DFT results

crystal; space group; case; theory; vacuum work function [eV]
Pt4PdZn5(110); P4/mmm; 6.0 Å film; r2SCAN+SOC; 4.76